crystal & space group & functional & remark & average electron effective mass [m_e] \\
\hline
CuNbO$_3$ & R-3 & r2SCAN meta-GGA & doubtful & 2.50 \\